Computed values

Task: estimate the HISS result for the (1 1 0) surface of orthorhombic hafnium titanium selenide (HfTiSe₄) (space group Imma) (7.7 Å thin film).
Answer: calculated band gap 1.14 eV